Simulation summary

MS1 run on Au₅SbSi (#123), neutral N interstitial, 28-atom cell, μ_i = μ_i(pure element) (remark: doubtful: it includes the strain energy of another functional's geometry) finished: formation energy = 2.6 eV
PET-MAD-S 1.6 (machine-learned potential) run on CdF₄Rb₂ (#139) finished: shear modulus (Hill average) = 17.94 GPa, Young's modulus (Hill average) = 47.33 GPa, elastic constant C11 = 86.71 GPa, elastic constant C12 = 18.25 GPa, elastic constant C13 = 26.24 GPa, elastic constant C33 = 77.76 GPa